1. interfacial Nb in the Cu(111)/Si₃N₄(0001) coincidence interface (beta polymorph of Si₃N₄), lowest-energy site, one solute atom per 0.50 nm², 9:1 surface unit cell match, twist angle 0°, Si₃N₄ strain -0.3% and -0.3%: r2SCAN (remark: an idealized interface, with no sites tried inside the Si3N4) nearest N neighbor distance of the Nb solute 2.01 Å, nearest Cu neighbor distance of the Nb solute 2.53 Å, nearest Si neighbor distance of the Nb solute 2.62 Å, atoms-in-molecules (AIM) charge of the Nb solute atom 1.30 e, magnetic moment of the Nb solute (Hirshfeld) 0.00 Bohr magnetons, Voronoi atomic volume of segregated Nb 13.2 Å³